Calculated properties

CdGeIn2N4 [I-42m], substitutional vanadium on the Cd site by the study of a defect in HSE06 (with r2SCAN's lattice and size correction) -> HSE06 trap depth of the deepest defect level, relative to the nearest band edge 0.29 eV